Simulation summary

At the r2SCAN with HSE06 band edges level, B on O's site in ferroelectric LiTaO3 (R3c) (remark: an unsure finite-size correction; the host's gap is unsure) shows a trap level Et − Ev (5+/3+) of 3.70 eV and a trap depth Ec − Et (5+/3+) of 1.74 eV.
According to r2SCAN with HSE06 band edges, interstitial Ar in rock-salt MgO (remark: the carriers may be the host's own; a lower state may be missing; the host's gap may be too narrow; the carriers probably lie mostly on the host's atoms; the guest may have taken a host atom's site) has a trap level Et − Ev (2+/0) of 3.17 eV and a trap depth Ec − Et (2+/0) of 3.37 eV.
According to HSE06, Hf-site Y in HfO₄Zr (Cmmm, no. 65) (remark: a lower state may be missing; a charge may not be stable; the host's gap may be too narrow; not checked against measurements) has a trap level Et − Ev (0/-) of 0.34 eV and a trap depth Ec − Et (0/-) of 4.98 eV.
According to DD-RSH-CAM, Sc at a substitutional site in diamond (C) (remark: less sure for a partly filled d or f shell; a charge may not be stable; this method missed its lab check) has a trap level Et − Ev (2+/+) of 0.05 eV and a trap depth Ec − Et (2+/+) of 5.51 eV.